According to r2SCAN, monoclinic Pu2Si2O7 (C2/m, no. 12) has a mean electron effective mass of 25.00 electron masses.

According to r2SCAN, YNi4ZnSn2 (R-3m) has a colour CIELAB (L*) of 78, a colour CIELAB (a*) of -1, a colour CIELAB (b*) of 15 and a colour CIELAB (C*) of 15.

At the r2SCAN level, cubic barium strontium fluoride BaSr3F8 (Pm-3m, no. 221) shows an electron density of states mass of 0.54 m_e, an effective density of conduction states at 300 K of 1e+19 per cm³, a distance to the next conduction band of 0.59 eV, a hole mass of 3.1 m_e, a hole density of states mass of 6.4 m_e and an effective density of valence states at 300 K of 4.1e+20 per cm³.

At the r²SCAN+rVV10 level, tetragonal La-Y-Bi compound LaY2Bi2 (P4/mbm, no. 127) shows a largest spin moment within a sphere of 0.22 μB and a best other order less best altermagnet of -4.1 meV per magnetic atom.

At the r2SCAN level, hexagonal Mg-Ir-Cu-Ga compound Mg3Ir3CuGa2 (P-62m, no. 189) shows a mean Bader basin volume (Mg) of 5.1 Å³, a mean Bader basin volume (Ir) of 24.0 Å³, a mean Bader basin volume (Cu) of 16.8 Å³ and a mean Bader basin volume (Ga) of 13.1 Å³.

At the r²SCAN+rVV10 level, monoclinic CuCrN4H12O4 (C2/c, no. 15) shows a formation energy of -0.7 eV per atom.

At the r2SCAN level, tetragonal copper zinc indium selenide Cu2ZnInSe4 (I-42m, no. 121) shows a quadrupole coupling size (Zn) of 2.05 MHz, a highest NQR line (Zn) of 0.616 MHz, a field gradient Vzz (In) of 0.07 ×10²¹ V/m², a field gradient's asymmetry (In) of 0.00, a quadrupole coupling size (In) of 1.37 MHz and a highest NQR line (In) of 0.228 MHz.

At the r²SCAN+rVV10 level, tetragonal barium aluminum sulfide BaAl2S4 (P4/nbm, no. 125) shows a hole mass (in the ab plane) of 1.4 m_e and a hole mass (along c) of 1.9 m_e.

At the r2SCAN level, orthorhombic Na-Eu-Ag-In compound NaEuAg2In4 (Amm2, no. 38) shows a states at the Fermi level per eV per atom of its element (Eu 5d) of 0.47, a states at the Fermi level per eV per atom of its element (Eu 4f) of 0.53, a states at the Fermi level per eV per atom of its element (Ag 4d) of 0.041, a states at the Fermi level per eV per atom of its element (In 5s) of 0.074 and a states at the Fermi level per eV per atom of its element (In 5p) of 0.42.

At the r²SCAN+rVV10 level, triclinic C17H11NdO11 (P-1, no. 2) shows an elastic constant (C11) of 78.9 GPa, an elastic constant (C12) of 21.9 GPa, an elastic constant (C13) of 13.2 GPa, an elastic constant (C22) of 18.8 GPa, an elastic constant (C23) of 17.5 GPa and an elastic constant (C33) of 38.7 GPa.

According to r²SCAN+rVV10, monoclinic cesium silver beryllium chloride CsAgBeCl4 (P21/m, no. 11) has an energy above hull of 10 meV/atom, a cohesive energy of 3.51 eV/atom and a density of 3.71 g/cm³.

At the r2SCAN level, orthorhombic Mg-Zn-Ga compound Mg2Zn3Ga3 (Pmmm, no. 47) shows a shear modulus of 23.7 GPa, a Young's modulus of 63.5 GPa, a Poisson ratio of 0.34, a density of 5.68 g/cm³, a hydrostatic bulk modulus of 65.7 GPa and a universal anisotropy index of 0.81.

According to r²SCAN+rVV10, monoclinic vanadium selenide V2Se3 (C2/m, no. 12) has a bulk modulus of 39 GPa.

According to r²SCAN+rVV10 shifted to the HSE06 gap, orthorhombic cesium rhenium bromide CsReBr4 (Pbca, no. 61) has a refractive index at long wavelengths of 2.05, an electronic permittivity of 4.21, a refractive index at 589 nm of 2.18, a birefringence at long wavelengths of 0.011, a birefringence at 589 nm of 0.013 and an onset of direct absorption at 1 per μm of 2.55 eV.

According to r²SCAN+U, orthorhombic FeCu2OCl2 (Cmc21, no. 36) has an energy above hull of 140 meV/atom and a density of 4.42 g/cm³.

At the HSE06 level, tetragonal potassium cadmium actinium fluoride KCd2AcF8 (I-4m2, no. 119) shows a calculated least direct gap of 6.44 eV, a calculated band gap with spin-orbit coupling of 6.29 eV and a calculated least direct gap with spin-orbit coupling of 6.43 eV.